Computed values

compound, symmetry, case, functional, remark, result
LiMgPt₃Si, "R3m, rhombohedral", -, DFT-r2SCAN, -, computed energy gap 0.00 eV
Nb₃PbC, "Cmcm, orthorhombic", -, PET-OMat-S (machine-learned potential), -, lowest q = 0 optical phonon frequency ν_opt (minus sign if imaginary) 69.45 cm-1
CrHf₂Pd, "Fm3̄m, cubic", -, DFT-HSE06, doubtful, average Fermi velocity 3.542 10⁵ m/s
CH4As2O, P-421m, at 3 GPa, r²SCAN+D3(BJ), -, V/N 12.8 Å³ per atom